tetragonal Ti6CON (P42nm, No. 102) by HSE12s (remark: doubtful: the cell and its end members may not have kept one structure) → mixing energy relative to Ti6C2N and Ti6O2N in the P42/mnm structure -26.27 meV per atom